Calculated properties

PBE+D3(BJ) predicts that WMoS4 (space group Pm) (+2.25% biaxial strain in the (001) plane, other dimensions held) has a reciprocal of the direction-averaged inverse hole effective mass of 0.621 m₀, a strain energy of 15.08 meV/atom and a ⟨σ<sub>∥</sub>⟩ (tension positive) of 6.155 GPa.